Simulation summary

When substitutional silicon on the hafnium site in ferroelectric orthorhombic HfO2 (charge +1, spin 1/2, about C1 symmetry, nucleus: O with 3 Hf at 2.00 to 2.22 Å, 2.84 Å from the atom with the most spin) is calculated with HSE06 (remark: the electron may be partly the host's own), the p-orbital spin population in the atom's PAW sphere is 0.023 electrons.
We ran HSE06 on a nitrogen–arsenic defect pair (N_O–As_Si) in α-quartz SiO2 [P3221] (charge -1, spin 1/2, about C1 symmetry, nucleus: O with 1 Si at 1.61 Å and 1 As at 1.80 Å, 1.8 Å from the atom with the most spin) (remark: this charge is never the stable one) and found that its p-orbital spin population in the atom's PAW sphere is 0.018 electrons.